Computed values

compound	case	functional	remark	C_Q(¹¹⁵In) [MHz]
a-InGaZnO₄ (low density, 5.53 g/cc)	In atom (bonded to 5 O; 3.54 Å from the defect) at an O vacancy holding one H (charge -1; as H on metal; the missing O was bonded to 1 In and 2 Ga; nearest metals Ga at 1.6 Å, In at 2.1 Å, Ga at 2.5 Å, Zn at 3.4 Å and In at 3.5 Å)	LAK on r²SCAN geometries	such values missed their lab check, which had only other elements; a learned potential made the glass; metals trap two of the electrons, and in HSE06 such forms are almost never as stable as charge +1; includes a lasting rearrangement of the glass	-135